| Crystal | Symmetry | Theory | Reciprocal of the direction-averaged inverse hole effective mass [m_0] |
|---|---|---|---|
| CaZn2P2 | P-3m1, #164 | DFT (PBEsol) | 0.217 |